Simulation summary

r2SCAN + harmonic transition-state theory gives an O vacancy near the interface of SiO2 on polar 4H-SiC surfaces (5.2 Å into the amorphous SiO2 from interface 1, the Si face, (0001), of 4H-SiC against SiO2, total charge 0, reaction: Si-Si + a free H atom → Si• + H-Si, or a bridge of H) (remark: one path at one site in one model; more than one step, with one saddle converged; only H's modes are counted; no tunnelling; not checked against measurements) a kinetic isotope effect on the reverse rate constant, kH/kD, at 125 °C of 4.5 and a kinetic isotope effect on the reverse rate constant, kH/kD, at 400 °C of 2.3.